Computed values

* a-Si3N4 with 4.3 NH2/nm² and 4.3 NH/nm², inhibitor layer of acetylacetone (enol) (bound by Hacac + NH2* → C5H7O2* + NH3), 1.16 nm² cell, 0.9 molecules per nm²: r2SCAN+rVV10 (remark: one patch of a glass that a learned potential made; the slab has a lower form; this layer may not form) energy of the highest occupied electronic state of the slab with respect to the vacuum level -4.58 eV, E_CBM − E_vac of the slab -1.89 eV
* Si(100) (2×1) reconstructed surface with every dimer atom capped by one H, full inhibitor layer of 3-hexyne (bound by hexyne + H* → C6H11*), 1.18 nm² cell, 3.4 molecules per nm²: r2SCAN+rVV10 (remark: this layer may not form) energy of the highest occupied electronic state of the slab with respect to the vacuum level -4.28 eV, E_CBM − E_vac of the slab -2.64 eV
* α-cristobalite SiO2(101) at a hydroxyl coverage of 4.9 nm⁻² (one OH per silanol Si), reaction O-SiHCl2* + H → O-SiCl2* + H2 (hydrogen abstraction by a radical; following O-H* + SiHCl3 → O-SiHCl2* + HCl; the grafted Si is bonded to one O of the surface), 1.63 nm² cell: r2SCAN+rVV10 highest occupied orbital energy E_HOMO of the reacted slab (vacuum level at zero, any gaseous product desorbed) -6.33 eV, lowest unoccupied energy level of the product slab with respect to vacuum, without any gaseous by-product -3.74 eV, outward dipole moment change Δμ per cell after the reaction step, relative to the surface before it, excluding any gas-phase product -0.03 e Å